LaIr2GeAs (space group P4/nmm) by r2SCAN → imaginary part of the interband dielectric function at 0.5 eV 40, imaginary part of the interband dielectric function at 0.75 eV 28, imaginary part of the interband dielectric function at 1 eV 31, imaginary part of the interband dielectric function at 1.25 eV 26, imaginary part of the interband dielectric function at 1.5 eV 22, imaginary part of the interband dielectric function at 2 eV 15
Ca2Ir3O8 (space group R-3m) by r2SCAN → EFG tensor eigenvalue Vzz for Ca -1.34 ×10²¹ V/m², (Vxx − Vyy)/Vzz at the Ca site 0.00, Ca NQCC (absolute value) 1.32 MHz, highest pure quadrupole resonance frequency of calcium 0.282 MHz
Ag4Al6Ba (space group P-6m2) by r2SCAN (remark: metallic, and in good metals electrons carry most of the heat) → electronic contribution to the thermal conductivity (WF law, PBEsol, 300 K) 42 W/m·K, B/G ratio 2.09, longitudinal wave speed cL 4.72 km s⁻¹, vt 2.55 km s⁻¹, average sound speed v_avg 2.84 km s⁻¹, θ_Debye 315 K, κL,min 0.76 W/m·K
MnNaO4V (space group Cmcm) by r²SCAN+U → net magnetic moment μ 0.00 μB/atom
CsF4LiNa2 (space group Cmcm) by r2SCAN → hole mass parallel to the c-axis 2.3 m0
AcK3Np2Se6 (space group C2/m) by r²SCAN+rVV10 → hole effective mass along [010] 1.4 m0, effective mass of holes at 3° to the ab-plane normal 1.5 m0, valence-band hole effective mass at an angle of 3° to a 5.0 m0
AuBa2GaRh (space group P4/nmm) by r2SCAN → C11 78.5 GPa, C12 35.5 GPa, C13 14.9 GPa, C33 28.4 GPa, C44 8.9 GPa, C66 33.7 GPa
K2PbPuTe4 (space group P2/m) by r²SCAN+rVV10 → average Bader volume of K 22.8 Å3, average Bader volume of Pb 27.5 Å3, average Bader volume of Pu 22.6 Å3, average Bader volume of Te 49.6 Å3